First-principles data

Q: What does transition-state theory on ωB97M-V//r2SCAN+rVV10 give for the reaction Mo(MeCp)(CO)2(NO) → Mo(MeCp)(CO)(NO)* + CO (Mo(MeCp)(CO)2(NO) = dicarbonyl(methylcyclopentadienyl)(nitrosyl)molybdenum) at a full inhibitor layer of (dimethylamino)trimethylsilane (bound by SiMe3(NMe2) + H* → SiC3H9* + C2H7N; 2.7 per nm²) on a-Al2O3 slab with 7.2 surface OH per nm² (1.11 nm² periodic slab, gas held at 10 Pa) (remark: not checked against measurements; an unconfirmed saddle; one patch of a glass that a learned potential made; the slab has a lower form; with estimated vibrations)?
A: The log10 of the rate constant of the reaction from the adsorbed state in s⁻¹ (250 °C) is -8.5.

Q: What does transition-state theory on optB88-vdW//r2SCAN+rVV10 give for the reaction Hf(MeCp)2Me(OMe) → Hf(MeCp)2(OMe)* + Me* (Hf(MeCp)2Me(OMe) = methoxo(methyl)bis(methylcyclopentadienyl)hafnium) at a full inhibitor layer of 3-hexyne (bound by hexyne → C6H9* + ½ H2; 3.2 per nm²) on pristine Ru(0001) (1.57 nm² periodic slab, gas held at 10 Pa) (remark: not checked against measurements; an unconfirmed saddle; with estimated vibrations)?
A: The log10 of the rate constant of the reaction from the adsorbed state in s⁻¹ (250 °C) is -12.8.

Task: estimate the transition-state theory on optB88-vdW//r2SCAN+rVV10 result for the reaction O-H* + Hf(MeCp)2Me2 → O-Hf(MeCp)2Me* + CH4 (Hf(MeCp)2Me2 = dimethylbis(methylcyclopentadienyl)hafnium) at a full inhibitor layer of aniline (bound by aniline + OH* → C6H6N* + H2O; 4.2 per nm²), less one molecule per cell, on a-HfO2 slab with 6.7 surface OH per nm² (1.19 nm² periodic slab, gas held at 10 Pa) (remark: not checked against measurements; a surface atom is drawn up, over an unknown barrier; an unconfirmed saddle; one patch of a glass that a learned potential made; with estimated vibrations).
Answer: log10 of the rate constant of the reaction from the adsorbed state in s⁻¹ (250 °C) -7.6

Task: estimate the transition-state theory on rev-vdW-DF2//r2SCAN+rVV10 result for the reaction Hf(NMe2)4 → C8H23HfN4* + H* (by C-H scission; Hf(NMe2)4 = tetrakis(dimethylamido)hafnium) at a full inhibitor layer of butanethiol (bound by BuSH → C4H9S* + ½ H2; 6.1 per nm²) on pristine Cu(111) (1.48 nm² periodic slab, gas held at 10 Pa) (remark: not checked against measurements; a surface atom is drawn up, over an unknown barrier; from a constrained structure, not a true saddle; with estimated vibrations).
Answer: log10 of the rate constant of the reaction from the adsorbed state in s⁻¹ (250 °C) -27.9

Q: What does transition-state theory on ωB97M-V//r2SCAN+rVV10 give for the reaction [C6H4N3]* + Mo(CO)6 → [C6H4N3]Mo(CO)5* + CO at a full inhibitor layer of benzotriazole (bound by benzotriazole + OH* → C6H4N3* + H2O; 2.1 per nm²), less one molecule per cell, on a-SiO2 slab with 4.1 surface OH per nm² (1.45 nm² periodic slab, gas held at 10 Pa) (remark: not checked against measurements; from a constrained structure, not a true saddle; one patch of a glass that a learned potential made; the reference layer relaxed to a lower form; the slab has a lower form; with estimated vibrations)?
A: The log10 of the rate constant of the reaction from the adsorbed state in s⁻¹ (250 °C) is -1.5.

Q: What does transition-state theory on optB88-vdW//r2SCAN+rVV10 give for the reaction [C4H8O]* + Ru(PhEt)(Et-chd) → [C4H8O]Ru(PhEt)* + Et-chd (Ru(PhEt)(Et-chd) = (1-ethyl-1,4-cyclohexadiene)(ethylbenzene)ruthenium) at a full inhibitor layer of butanal (bound by butanal → C4H8O*; 0.9 per nm²) on amorphous Si3N4 with 4.3 NH2 and 4.3 NH per 100 Å² of surface (1.16 nm² periodic slab, gas held at 10 Pa) (remark: not checked against measurements; a spectator ligand has slipped on or left its metal; from a constrained structure, not a true saddle; its edge-sharing tetrahedra may be unusually reactive; one patch of a glass that a learned potential made; the constraint may raise the top; the slab has a lower form; with estimated vibrations)?
A: The log10 of the rate constant of the reaction from the adsorbed state in s⁻¹ (250 °C) is -19.1.

Q: What does transition-state theory on rev-vdW-DF2//r2SCAN+rVV10 give for the reaction [C2H6N]* + Mo(PhEt)2 → [C2H6N]Mo(PhEt)* + PhEt (Mo(PhEt)2 = bis(ethylbenzene)molybdenum) at a full inhibitor layer of bis(dimethylamino)dimethylsilane (bound by SiMe2(NMe2)2 → SiC4H12N* + C2H6N*; 1.1 per nm²), less one molecule per cell, on pristine TiN(100) (1.78 nm² periodic slab, gas held at 10 Pa) (remark: not checked against measurements; from a constrained structure, not a true saddle; its electronic state is in doubt; the true top may be higher; with estimated vibrations)?
A: The log10 of the rate constant of the reaction from the adsorbed state in s⁻¹ (250 °C) is -7.8.

Q: What does transition-state theory on rev-vdW-DF2//r2SCAN+rVV10 give for the reaction HfI4 → HfI4* (between the inhibitors) at a full inhibitor layer of pyridine (bound by pyridine → C5H4N* + ½ H2; 4.7 per nm²), less one molecule per cell, on bare W(110) (1.48 nm² cell, gas at 10 Pa) (remark: not checked against measurements; from a constrained structure, not a true saddle; the inhibitors move aside, over an unknown barrier; the top may be a constrained point on the way into the layer; with estimated vibrations)?
A: The log10 of the rate constant of the reaction from the adsorbed state in s⁻¹ (250 °C) is 10.2.